Computed values

Calculations on Rb2VCl6 [#139] with r2SCAN+U (remark: the magnetic order is undecided) yield a net magnetic moment of 0.11 μB per atom. Calculations on O1-CoO2 [P-3m1] (no spin) with DFT (r2SCAN) yield a calculated band gap of 0.00 eV.